| Formula | Symmetry | Method | Remark | Result |
|---|---|---|---|---|
| Pt₂IrSb₆ | P3̄1m | r2SCAN | - | number of electrons in occupied 5d states per Ir atom 8.2; barycentre of the filled part of the Ir 5d band referenced to the Fermi energy -2.85 eV; number of electrons in occupied 5d states per Pt atom 9.0; barycentre of the filled part of the Pt 5d band referenced to the Fermi energy -4.09 eV; number of electrons in occupied 5s states per Sb atom 1.7; barycentre of the filled part of the Sb 5s band referenced to the Fermi energy -9.43 eV |
| tricopper silicide (Cu₃Si) | Pm3̄n | r2SCAN | metallic, and in good metals electrons carry most of the heat | B/G ratio 4.32; longitudinal speed of sound 5.28 km/s; speed of sound (transverse waves) 2.22 km/s; average sound speed v_avg 2.51 km/s; T_D 328 K; minimum lattice thermal conductivity κ_min 1.0 W/(m·K) |
| TlGeAsO₄ | P2₁/m | r²SCAN+rVV10 shifted to the HSE06 gap | - | refractive index at 589 nm for light polarized at 45° to a 1.95; n_b(589 nm) 1.96; principal index of refraction at λ = 589 nm with vibration direction 30° from c 1.97 |
| RbNbO3 | P-1 | r2SCAN | - | average atomic basin volume of rubidium from Bader analysis 26.9 Å³; average atomic basin volume of niobium from Bader analysis 9.5 Å³; average atomic basin volume of oxygen from Bader analysis 16.6 Å³ |
| Ir₂La₃ | R3̄c | r2SCAN | - | ρ × λ (worst axis) 34.8 ×10⁻¹⁶ Ω m² |
| InAu₆Ti | C2/m | r2SCAN | - | ΔH_f -0.2 eV/atom |
| MoTbO₄Cl | C2/m | r2SCAN | - | mean Bader effective charge Q_B of Tb 2.27 e; mean Bader effective charge Q_B of Mo 2.77 e; mean Bader effective charge Q_B of O -1.08 e; mean Bader effective charge Q_B of Cl -0.74 e |
| TmK₃Sb₂O₆ | P3̄m1 | r2SCAN | - | number of electrons in occupied 3p states per K atom 6.0; K 3p-band center vs. VBM (occupied states) -12.37 eV; number of electrons in occupied 5d states per Tm atom 1.3; Tm 5d-band center vs. VBM (occupied states) -2.71 eV; number of electrons in occupied 5s states per Sb atom 1.3; Sb 5s-band center vs. VBM (occupied states) -6.40 eV |
| Zn₂CoSi | P6₃/mmc | r2SCAN | - | magnitude of the Zn quadrupole coupling constant 3.89 MHz; highest zero-field quadrupole resonance frequency of the Zn nuclei 1.17 MHz; principal component of the electric field gradient at the silicon site 7.16 ×10²¹ V/m²; asymmetry parameter η of the Si EFG tensor 0.00 |
| Zn₄Cu₈La | I4/mmm | r2SCAN | - | interband ε_2 at 0.5 eV 100; interband ε_2 at 0.75 eV 86; interband ε_2 at 1 eV 52; interband ε_2 at 1.25 eV 30; interband ε_2 at 1.5 eV 22; interband ε_2 at 2 eV 12 |
| IrRh₄Sc₅ | P4/mmm | r2SCAN | - | ΔH_f -1.1 eV/atom |
| BeCd₂Br₆ | C2/c | r²SCAN+rVV10 | - | mean Bader effective charge Q_B of Cd 1.05 e; mean Bader effective charge Q_B of Be 1.69 e; mean Bader effective charge Q_B of Br -0.63 e |
| Al₈La₃Sr | P3m1 | r2SCAN | - | K_0 65 GPa |
| LuTiO3Br | C2/m | r2SCAN | - | effective electron mass in the b direction 2.5 m_0; effective electron mass at 7° to the a direction 40 m_0 |
| Fe₄CoMgO₈ | R3m | r²SCAN+U | - | principal component of the electric field gradient at the magnesium site -0.24 ×10²¹ V/m²; asymmetry parameter η of the Mg EFG tensor 0.00; magnitude of the Mg quadrupole coupling constant 1.16 MHz; highest zero-field quadrupole resonance frequency of the Mg nuclei 0.349 MHz; principal component of the electric field gradient at the cobalt site 0.108 ×10²¹ V/m²; asymmetry parameter η of the Co EFG tensor 0.00 |
| NaKN | C2/m | r²SCAN+rVV10 | - | net magnetic moment μ 0.0 μB/atom |
| Ga₆Au₂Ba | P4/mmm | r2SCAN | - | L* value 88; redness (a*) 1; b* coordinate in CIELAB colour space -1; C* 2 |
| SnBaRb₂Se₄ | I4̄2m | r²SCAN+rVV10 | - | principal component of the electric field gradient at the rubidium site -6.29 ×10²¹ V/m²; asymmetry parameter η of the Rb EFG tensor 0.20; magnitude of the Rb quadrupole coupling constant 20.3 MHz; highest zero-field quadrupole resonance frequency of the Rb nuclei 10.2 MHz; principal component of the electric field gradient at the barium site -14.0 ×10²¹ V/m²; asymmetry parameter η of the Ba EFG tensor 0.00 |
| Au₄Nb₅Si₄ | I4/m | r2SCAN | - | average volume per atom 16 Å³/atom |
| Cu₃HoPb₂Sr₂O₈ | P4/mmm | r²SCAN+U | 4f levels left out | energy above hull (E_hull) 16 meV atom⁻¹; volumetric mass density 7.81 g/cm³; μ_net without 4f moments 0.00 μB per formula unit; DFT+SOC formation energy -1.974 eV/atom |
| InRb₃Br₆ | P2₁/c | HSE06 | - | theoretical energy gap 4.1 eV |
| Na2BaOsO5 | Immm | r2SCAN | - | magnitude of the Ba quadrupole coupling constant 77.6 MHz; highest zero-field quadrupole resonance frequency of the Ba nuclei 38.8 MHz |
| Ba2NiH6 | Cmce | r2SCAN | - | mean Bader effective charge Q_B of Ba 1.45 e; mean Bader effective charge Q_B of Ni 0.22 e; mean Bader effective charge Q_B of H -0.52 e |
| RuLaF₆ | Fm3̄m | r2SCAN | - | density of states effective mass for electrons 23 m_0; conduction-band effective DOS at 300 K 2.8e+21 cm^-3; energy offset of the next same-spin conduction band 1.33 eV; hole effective mass 12 m_0; DOS effective mass m*_DOS (holes) 11 m_0; effective density of states in the valence band at 300 K 9.1e+20 cm^-3 |